Simulation summary

| Compound | System | Theory | Result |
|---|---|---|---|
| the reactant complex of the gas-phase protolysis NbBr5 + HN(CH3)2 → Nb(N(CH3)2)Br4 + HBr | singlet | ωB97X-D3(BJ) | entropy difference ΔS vs. free reactants (298 K, 1 bar) -179.8 J/(mol K); sum of Hirshfeld atomic charges Σq over the fragment from reactant 1 -0.17 e |
| the product complex of the gas-phase ligand exchange SiHI2CH3 + Al(CH3)3 → SiI2(CH3)2 + AlH(CH3)2 | singlet | ωB97X-D3(BJ) | entropy difference ΔS vs. free reactants (298 K, 1 bar) -172.8 J/(mol K); bond length d_I–Al of the additional bond between the two reacting species 2.85 Å; Mayer bond order of the extra iodine–aluminum bond connecting the two reactant fragments 0.35; sum of Hirshfeld atomic charges Σq over the fragment from reactant 1 0.09 e |
| reactant complex (RC) for the insertion reaction SnCl2 + GeH2 → Sn(GeH2Cl)Cl in the gas phase | multiplicity = 1 | ωB97X-D3(BJ) | entropy difference ΔS vs. free reactants (298 K, 1 bar) -151.0 J/(mol K); bond length d_Sn–H of the additional bond between the two reacting species 2.01 Å; Mayer bond order of the extra tin–hydrogen bond connecting the two reactant fragments 0.39; sum of Hirshfeld atomic charges Σq over the fragment from reactant 1 0.02 e |
| precursor complex in the gas-phase ligand metathesis of GaH(C2H5)2 with AlH3 giving GaH2(C2H5) and AlH2(C2H5) | multiplicity = 1 | ωB97X-D3(BJ) | entropy difference ΔS vs. free reactants (298 K, 1 bar) -166.4 J/(mol K); bond length d_Ga–Al of the additional bond between the two reacting species 2.60 Å; Mayer bond order of the extra gallium–aluminum bond connecting the two reactant fragments 0.34; bond length d_H–Al of the additional bond between the two reacting species 1.73 Å; Mayer bond order of the extra hydrogen–aluminum bond connecting the two reactant fragments 0.53; sum of Hirshfeld atomic charges Σq over the fragment from reactant 1 0.07 e |
| Ru(CH3)2F3···Al(CH3)2F product complex formed by gas-phase ligand exchange between Ru(CH3)F4 and Al(CH3)3 | spin quartet | ωB97X-D3(BJ) | entropy difference ΔS vs. free reactants (298 K, 1 bar) -154.2 J/(mol K); bond length d_F–Al of the additional bond between the two reacting species 1.68 Å; Mayer bond order of the extra fluorine–aluminum bond connecting the two reactant fragments 0.93; sum of Hirshfeld atomic charges Σq over the fragment from reactant 1 -0.57 e; integrated spin density on the atoms of reactant 1 2.03 |
| pre-reactive complex in the gas-phase reaction of RhF6 with (CH3)2NNH2 forming Rh(CH3N(CH3)NH)F5 and HF | spin quartet | ωB97X-D3(BJ) | entropy difference ΔS vs. free reactants (298 K, 1 bar) -128.3 J/(mol K); sum of Hirshfeld atomic charges Σq over the fragment from reactant 1 -0.70 e; integrated spin density on the atoms of reactant 1 2.01 |
| gas-phase RuCl2(CO)3 + CH3 abstraction product complex before separation into RuCl(CO)3 and CH3Cl | total electron spin 1/2 | ωB97X-D3(BJ) | entropy difference ΔS vs. free reactants (298 K, 1 bar) -121.2 J/(mol K); sum of Hirshfeld atomic charges Σq over the fragment from reactant 1 -0.12 e; integrated spin density on the atoms of reactant 1 0.99 |
| gas-phase adduct of Al(C2H5)F2 with HF preceding protonolysis to AlF3 and C2H6 | multiplicity = 1 | ωB97X-D3(BJ) | entropy difference ΔS vs. free reactants (298 K, 1 bar) -126.0 J/(mol K); sum of Hirshfeld atomic charges Σq over the fragment from reactant 1 -0.19 e |
| gas-phase ligand-exchange intermediate (reactants ReCl5 + AlH(CH3)2, products ReHCl4 + Al(CH3)2Cl) | triplet, with both the old and the new bonds, off the path | ωB97X-D3(BJ) | entropy difference ΔS vs. free reactants (298 K, 1 bar) -174.3 J/(mol K); bond length d_Re–Al of the additional bond between the two reacting species 2.97 Å; Mayer bond order of the extra rhenium–aluminum bond connecting the two reactant fragments 0.18; sum of Hirshfeld atomic charges Σq over the fragment from reactant 1 -0.03 e; integrated spin density on the atoms of reactant 1 1.98 |
| the reactant complex of the gas-phase protolysis Al(C2H5)3 + CH3C(O)OH → Al(CH3C(O)O)(C2H5)2 + C2H6 | singlet | ωB97X-D3(BJ) | entropy difference ΔS vs. free reactants (298 K, 1 bar) -176.5 J/(mol K); sum of Hirshfeld atomic charges Σq over the fragment from reactant 1 -0.24 e |
| the reactant complex of the gas-phase protolysis Ta((CH3)3CN)(N(CH3)2)3 + H2O2 → Ta((CH3)3CN)(N(CH3)2)2(OOH) + HN(CH3)2 | singlet | ωB97X-D3(BJ) | entropy difference ΔS vs. free reactants (298 K, 1 bar) -171.8 J/(mol K); sum of Hirshfeld atomic charges Σq over the fragment from reactant 1 -0.01 e |
| reactant complex of the gas-phase addition Mo((CH3)3CN)2Cl2 + NH3 → Mo((CH3)3CNH)((CH3)3CN)(NH2)Cl2 | multiplicity = 1 | ωB97X-D3(BJ) | entropy difference ΔS vs. free reactants (298 K, 1 bar) -147.0 J/(mol K); sum of Hirshfeld atomic charges Σq over the fragment from reactant 1 -0.22 e |
| product complex of the gas-phase ligand exchange Sn(N(CH3)2)4 + Zn(C2H5)2 → Sn(N(CH3)2)3(C2H5) + Zn(N(CH3)2)(C2H5) | multiplicity = 1 | ωB97X-D3(BJ) | entropy difference ΔS vs. free reactants (298 K, 1 bar) -208.2 J/(mol K); bond length d_N–Zn of the additional bond between the two reacting species 2.07 Å; Mayer bond order of the extra nitrogen–zinc bond connecting the two reactant fragments 0.41; sum of Hirshfeld atomic charges Σq over the fragment from reactant 1 -0.11 e |
| entrance-channel complex of the gas-phase RuH2(PF3)4 + H → RuH(PF3)4 + H2 abstraction | total electron spin 1/2 | ωB97X-D3(BJ) | entropy difference ΔS vs. free reactants (298 K, 1 bar) -55.4 J/(mol K); sum of Hirshfeld atomic charges Σq over the fragment from reactant 1 -0.01 e; integrated spin density on the atoms of reactant 1 0.02 |
| precursor complex in the gas-phase ligand metathesis of MoO2Cl2 with Ga(CH3)3 giving MoO2(CH3)Cl and Ga(CH3)2Cl | multiplicity = 1 | ωB97X-D3(BJ) | entropy difference ΔS vs. free reactants (298 K, 1 bar) -158.2 J/(mol K); sum of Hirshfeld atomic charges Σq over the fragment from reactant 1 0.14 e |